| crystal | symmetry | theory | computed bandgap in the monolayer limit [eV] |
|---|---|---|---|
| Se2O2F2 | C2 | HSE06 hybrid DFT | 2.81 |